First-principles data

crystal, space group, system, theory, remark, isotropic part of the ⁷⁵As hyperfine interaction [MHz], ⁷⁵As dipolar hyperfine coupling A_dip (A∥ = A_iso + 2A_dip) [MHz]
zinc-blende GaAs, F-43m, "N on As's site next to S on As's site, charge 0, spin 1/2, about Cs symmetry, nucleus: As with 4 Ga at 2.44 to 2.55 Å, 2.55 Å from the atom with the most spin, mean of 2 alike", DD-PBE0 on HSE06 geometries, this charge is never the stable one; probably depends on the cell's size; the isotropic part lacks core polarization, 143, 12.6